compound; space group; system; theory; remark; result
Au2CuIn2; C2/m; -; DFT (r2SCAN); doubtful: it relaxed to a cell whose proportions differ from the given one's by over 8%; volume 19 Å³/atom
CdKRbO2; No. 107; (001) in-plane biaxial strain of +3%; revTPSS; doubtful; hole mass (harmonic mean over directions) 2.433 m_e